Simulation summary

Compound; Symmetry; Functional; Formation enthalpy [eV per atom]
Cd2SnS4; Imma; r2SCAN+rVV10; -0.65
BaAcCu2O5; P4/mmm; r2SCAN; -2.06
AuRhO2; R-3m; r2SCAN+rVV10; -0.68
Mn3AsBr3; Pm-3m; r2SCAN+U; -0.82
Ba4Fe3TiO12; Cm; r2SCAN; -2.55
Sr2FeRuO6; I4/mmm; r2SCAN+U; -2.28
Ba4PbBi3O12; P4/m; r2SCAN; -1.97
Co3RuS8; R-3; r2SCAN; -0.51
W5Pd4Si4; I4/m; PBE; -0.20
ThCo3B2; P6/mmm; r2SCAN; -0.36
K2Mn5O10; C2/m; r2SCAN+U; -1.98
TiNbAl6; P4/mmm; r2SCAN; -0.45
Sc2CF2; R-3m; r2SCAN+rVV10; -2.72
NdNi2O4; I4_1/a; PBE; -1.76
LuCr2Si2; I4/mmm; r2SCAN; -0.52
La2BiI2; P-3m1; r2SCAN; -1.55